Calculated properties

Compound; Symmetry; Method; Remark; Result
HgIn2PbCl4; No. 12; PET-OMAD-S (machine-learned potential); without LO-TO splitting; highest Γ-point phonon frequency 196 cm⁻¹
KNaLi2Te2; No. 99; DFT (PBEsol); -; theoretical band gap 2.03 eV